Crystal	Symmetry	System	Functional	Remark	Net p spin on the atom (in its PAW sphere) [electrons]
m-hafnium oxide	-	B in an interstitial position, charge -2, spin 1/2, about C1 symmetry, nucleus: O with 3 Hf at 2.02 to 2.13 Å, 2.68 Å from the atom with the most spin	HSE06	this charge is never the stable one	0.021
alpha-quartz silica	P3221, no. 154	O vacancy adjacent to Hf substituting for Si, charge +1, spin 1/2, about C1 symmetry, nucleus: O with 2 Si at 1.59 to 1.65 Å, 1.59 Å from the atom with the most spin	HSE06	this charge is never the stable one	0.058
alpha-Al2O3	R-3c	As on Al's site, charge -3, spin 1/2, about C1 symmetry, nucleus: O with 3 Al at 1.77 to 1.84 Å, 2.35 Å from the atom with the most spin	HSE06	this charge is never the stable one	0.070
beta-silicon nitride	P63/m, no. 176	Ge substituting for Si, charge -1, spin 1/2, about Cs symmetry, nucleus: N with 3 Si at 1.74 Å, 3.0 Å from the atom with the most spin	HSE06	this charge is never the stable one	0.008
monoclinic zirconia	-	O interstitial, charge +1, spin 1/2, about C1 symmetry, nucleus: O with 3 Zr at 2.07 to 2.15 Å and 1 O at 2.24 Å, 2.24 Å from the atom with the most spin	HSE06	this charge is never the stable one	0.145
magnesium oxide	-	Mg vacancy, charge +2, spin 2, about D4h symmetry, nucleus: O with 5 Mg at 2.13 to 2.25 Å, with the most spin, mean of 4 alike	HSE06	HSE06, which gave the structure, may spread the hole too far	0.616
zinc oxide	-	O vacancy adjacent to N substituting for O, charge 0, spin 1/2, about Cs symmetry, nucleus: O with 4 Zn at 1.97 to 1.99 Å, 3.78 Å from the atom with the most spin	HSE06	this charge is never the stable one	0.020
IGZO	P2/m, no. 10	Zn antisite on the Ga site adjacent to N substituting for O, Ga and Zn ordered in rows, charge +1, spin 1/2, on the O site with 2 Ga and 2 Zn at a mean 1.99 Å, about Cs symmetry, nucleus: O with 1 N at 1.35 Å and 1 In at 2.14 Å, 1.35 Å from the atom with the most spin	HSE06	this charge is never the stable one	0.276
rutile tin dioxide	-	Ga substituting for Sn, charge +1, spin 1, about C2v symmetry, nucleus: O with 1 Ga at 1.98 Å and 2 Sn at 2.09 Å, 2.8 Å from the atom with the most spin, mean of 2 alike	HSE06	-	0.043
beta-gallium oxide	-	Ga vacancy, charge +1, spin 1, on the Ga site with 4 O at a mean 1.84 Å, about C1 symmetry, nucleus: O with 2 Ga at 1.97 to 1.99 Å, with the most spin	HSE06	a lower, rearranged state exists; the state is in doubt	0.737
ordered Hf0.5Zr0.5O2	Pc, no. 7	Fe substituting for Hf, polar orthorhombic phase, Hf and Zr in alternate (001) planes, charge -1, spin 5/2, about C1 symmetry, nucleus: O with 1 Fe at 2.01 Å and 2 Zr at 2.02 to 2.15 Å, 2.01 Å from the atom with the most spin	HSE06	-	0.101
c-indium oxide	-	N substituting for O adjacent to N substituting for O, charge +1, spin 1/2, about C2 symmetry, nucleus: O with 4 In at 2.12 to 2.27 Å, 3.28 Å from the atom with the most spin, mean of 2 alike	HSE06	-	0.013
gallium nitride	-	B substituting for Ga, charge +1, spin 1/2, about C3v symmetry, nucleus: N with 3 Ga at 1.93 Å, with the most spin	HSE06	-	0.525
disilicon dinitride oxide	Cmc21, no. 36	H in an interstitial position adjacent to a N vacancy, charge -1, spin 1/2, about C1 symmetry, nucleus: N with 3 Si at 1.71 to 1.81 Å, 1.81 Å from the atom with the most spin	HSE06	this charge is never the stable one	0.027
cubic yttrium oxide	-	Y vacancy, charge +1, spin 1, on the Y site with 6 O at a mean 2.28 Å, about C1 symmetry, nucleus: O with 3 Y at 2.28 to 2.40 Å, with the most spin	HSE06	the state is in doubt	0.690